{"compound": "VIr2 intermetallic", "space_group": "#141", "method": "PET-OMat-S (machine-learned potential)", "bulk modulus [GPa]": 291}
{"compound": "ScHfPd6 intermetallic", "space_group": "#123", "system": "Cu-for-Pd substitution (Cu_Pd) (next to 8 Pd and 4 Sc), substituted fraction x = 1/24", "method": "PBEsol", "remark": "doubtful", "density of states within about 0.4 eV of the Fermi level [states/eV per atom]": 0.224}
{"compound": "FeCo5Ga2", "space_group": "I4/mmm", "system": "neutral Fe vacancy, 32-atom cell, from the pure elements", "method": "PBEsol", "formation energy [eV]": 1.90}
{"compound": "ScPd5Al4 intermetallic", "space_group": "#123", "system": "W-for-Sc substitution (W_Sc), substituted fraction x = 1/4", "method": "r²SCAN", "lattice constant a [Å]": 3.016, "lattice constant c [Å]": 16.19, "mean distance from the doped site to its 14 nearest neighbours [Å]": 2.988, "change in volume per atom [%]": -1.057}
{"compound": "Ti3Ta2Al2C3 (titanium tantalum aluminum carbide)", "space_group": "#166", "method": "HISS", "density of states within about 0.4 eV of the Fermi level [states/eV per atom]": 0.237}
{"compound": "Ga6Ge5", "space_group": "R-3c", "system": "neutral Ge-on-Ga antisite, 44-atom cell", "method": "GAM", "remark": "doubtful", "calculated widest gap near the Fermi level [eV]": 0.272}
{"compound": "Ca2PtAuN", "space_group": "P4/mmm", "system": "neutral Pt vacancy, 30-atom cell, from the pure elements", "method": "PET-MAD-S 1.6 (machine-learned potential)", "formation energy [eV]": 1.58}
{"compound": "PtCu4Ga intermetallic", "space_group": "#164", "system": "(11-20)-oriented surface, t_film = 8.3 Å", "method": "r²SCAN", "calculated band gap [eV]": 0.00}
{"compound": "WMo2Ge3Si3", "space_group": "#8", "system": "Nb-for-Mo substitution (Nb_Mo) (next to 6 Ge and 4 Si), substituted fraction x = 1/6", "method": "r²SCAN", "density of states within about 0.4 eV of the Fermi level [states/eV per atom]": 0.202}
{"compound": "LaYBC2", "space_group": "#107", "system": "neutral antisite B on the C sublattice (B_C) (site 2 of 2), 25-site supercell, all Δμ = 0 relative to the elemental phases", "method": "r²SCAN+SOC", "formation energy [eV]": 0.49}
{"compound": "Zr3NbCo8 intermetallic", "space_group": "#160", "system": "Ta-for-Zr substitution (Ta_Zr) (next to 12 Co, 1 Nb and 3 Zr), dopant: Ta, 16.7%", "method": "HSE12", "remark": "doubtful: this method may have relaxed the cell to another structure than the given one", "density of states within about 0.4 eV of the Fermi level [states/eV per atom]": 0.621}
{"compound": "Ir2Ni8Zn intermetallic", "space_group": "#12", "method": "HSE06", "calculated band gap [eV]": 0.00}
{"compound": "TlAu3O6", "space_group": "C2/m", "method": "rVV10", "volume [Å³ per atom]": 14.9}
{"compound": "Mn3Ge (manganese germanide)", "space_group": "#194", "system": "(10-11)-oriented surface, t_film = 6.0 Å", "method": "HISS", "remark": "doubtful", "work function [eV]": 3.85}
{"compound": "Sr3NiAl3Ge2 (strontium nickel aluminum germanide)", "space_group": "#157", "system": "neutral Al monovacancy (V_Al), cell size N_atoms = 27", "method": "PBEsol", "density of states within about 0.4 eV of the Fermi level [states/eV per atom]": 0.499}
{"compound": "Mg6In8Ga intermetallic", "space_group": "#148", "system": "neutral In monovacancy (V_In) (next to 1 Ga, 7 In and 5 Mg), 30-site supercell, all Δμ = 0 relative to the elemental phases", "method": "r²SCAN", "remark": "doubtful: it includes the strain energy of another functional's geometry", "formation energy [eV]": 0.24}